BEEF-vdW gives Sc2InAlN4 (space group C2/m) (remark: without LO-TO splitting) a highest Γ-point phonon frequency of 638 cm-1.

PBEsol gives C3NTi3W (space group R3m) a ΔH_f of -0.98 eV atom⁻¹.

LDA gives Mn3Mo2Nb3Ta3W (space group Imm2) a calculated band gap E_g of 0.00 eV.

HSE06 gives AcAg2ScSe4 (space group P2/m) a ΔH_f of -1.30 eV atom⁻¹.

HSE06 predicts that AsCa2Ir3 (space group R-3m) has a ΔH_f of -0.59 eV atom⁻¹.

rVV10 gives GaO4ScZn (space group R3m) ((0001) in-plane biaxial strain of +1.5%, no out-of-plane cell relaxation) an E(ε) − E(0) of 5.492 meV per atom and a mean in-plane stress σ_∥ (positive = tensile) of 5.341 GPa.

r²SCAN predicts that Ga2SnZn2 (space group P-3m1) has a ΔH_f of 0.14 eV atom⁻¹.

PET-OMAD-S (machine-learned potential) gives CuBTe2 (space group I-42d) an average volume per atom of 21.3 A^3/atom.

r²SCAN predicts that Sr2P2O7 (space group C2/m) (remark: without LO-TO splitting) has a highest Γ-point phonon frequency of 1101 cm-1.

HSEsol+SOC predicts that InGa2BAsP3 (space group Cm) has a calculated band gap E_g of 0.93 eV.

PBEsol gives As2Na4Zn (space group R-3m) (-2.4% biaxial strain parallel to (0001)) (remark: without LO-TO splitting) a highest Γ-point phonon frequency of 333 cm-1.

PBEsol gives Ca4LiN6P3 (space group Im-3m) (in the LiCa4B3N6 lattice) a min. optical phonon freq. at Γ (imag. as negative) of -630.9 cm-1.